Q: What does HSE06 give for the (11-20) facet of KZn4P3 in R-3m (10.0 Å film)?
A: The ionization potential is 4.60 eV.